Computed values

rhombohedral Ag2Cl6Ir (R-3, rhombohedral)
functional: r2SCAN, for the best-conducting or the mean polarisation
energy of the lowest-lying plasmon mode for the most conducting or the mean polarization: 1.08 eV

tetragonal CaIn4Mg (P4/mmm, tetragonal)
functional: r2SCAN, for the best-conducting or the mean polarisation
energy of the lowest-lying plasmon mode for the most conducting or the mean polarization: 11.61 eV